DFT results

At the optB86b-vdW level, a bilayer of α-In2Se3-type Ga2S3 (fourfold side down) sliding from AbBcA BcCaB to AbBcA CaAbC stacking (sites lettered from the bottom, anions in capitals) (remark: not checked against measurements; sensitive to the choice of valence shells; a change to the β form may be easier than sliding) shows a sliding barrier (out of AbBcA BcCaB stacking) of 17.72 meV per unit cell, a sliding barrier per area (out of AbBcA BcCaB stacking) of 1.570 meV/Å² and a sliding barrier (out of AbBcA CaAbC stacking) of 12.53 meV per unit cell.
According to optB86b-vdW, a bilayer of α-In2Se3-type Ga2Se3 (fourfold side up) on α-In2Se3-type Ga2Se3 (fourfold side down) sliding from AbBcA BaCcB to AbBcA CbAaC stacking (sites lettered from the bottom, anions in capitals) (remark: not checked against measurements; sensitive to the choice of valence shells; a change to the β form may be easier than sliding) has a sliding barrier ΔE of 18.26 meV per unit cell and an energy barrier per unit area for interlayer sliding of 1.460 meV Å⁻².
At the rev-vdW-DF2 level, AP-stacked bilayer SnSe2 along the sliding path from AbC AcB to AbC BaC (under a vertical pressure of 8 GPa, sites lettered from the bottom, anions in capitals) (remark: not checked against measurements; sensitive to the choice of valence shells) shows a sliding barrier ΔE of 98.51 meV per unit cell, an energy barrier per unit area for interlayer sliding of 7.721 meV Å⁻² and an ideal interlayer shear strength of 1751 MPa.
At the DFT-LDA level, a bilayer of α-In2Se3 (fourfold side down) on α-In2Se3 (fourfold side up) sliding from AcBbA BaAcB to AcBbA CbBaC stacking (sites lettered from the bottom, anions in capitals) (remark: not checked against measurements; a change to the β form may be easier than sliding) shows a sliding barrier (out of AcBbA CbBaC stacking) of 27.15 meV per unit cell, a sliding barrier per area (out of AcBbA CbBaC stacking) of 1.978 meV/Å² and a sliding barrier (out of AcBbA BaAcB stacking) of 17.20 meV per unit cell.
At the rev-vdW-DF2 level, an R-type MoSe2 homobilayer switching from AbA BcB to AbA CaC stacking by interlayer sliding (under a vertical pressure of 4 GPa, sites lettered from the bottom, anions in capitals) (remark: not checked against measurements; sensitive to the choice of valence shells) shows a sliding barrier ΔE of 43.53 meV per unit cell, an energy barrier per unit area for interlayer sliding of 4.633 meV Å⁻² and an ideal interlayer shear strength of 1223 MPa.
At the r2SCAN+rVV10 level, a parallel PtS2-on-HfS2 heterobilayer sliding from the AbC AbC to the AbC BcA configuration (sites lettered from the bottom, anions in capitals, strained to a common lattice) (remark: not checked against measurements) shows a sliding barrier (out of AbC AbC stacking) of 27.24 meV per unit cell, a sliding barrier per area (out of AbC AbC stacking) of 2.463 meV/Å², a sliding barrier (out of AbC BcA stacking) of 8.16 meV per unit cell and a peak interlayer shear stress (out of AbC AbC stacking) of 544 MPa.
According to rev-vdW-DF2, bilayer BN (0° twist, sliding from Ab Bc to Ab Ca) (under a vertical pressure of 8 GPa, sites lettered from the bottom, anions in capitals) (remark: not checked against measurements; sensitive to the choice of valence shells) has a sliding barrier ΔE of 13.35 meV per unit cell, an energy barrier per unit area for interlayer sliding of 2.450 meV Å⁻² and an ideal interlayer shear strength of 840 MPa.
According to rev-vdW-DF2, a sliding vdW homobilayer of InSe (0° twist, initial stacking AbbA BccB, final stacking AbbA CaaC) (under a vertical pressure of 1 GPa, sites lettered from the bottom, anions in capitals) (remark: not checked against measurements; sensitive to the choice of valence shells) has a sliding barrier ΔE of 31.94 meV per unit cell, an energy barrier per unit area for interlayer sliding of 2.265 meV Å⁻² and an ideal interlayer shear strength of 489 MPa.